Simulation summary

| compound | space group | system | theory | average DOS within approximately ±0.4 eV of the Fermi level [states/eV per atom] |
|---|---|---|---|---|
| Mg2Sc2Ag3 | No. 166 | Hf on the Sc site, substitution level 1/8 | DFT (r2SCAN) | 0.567 |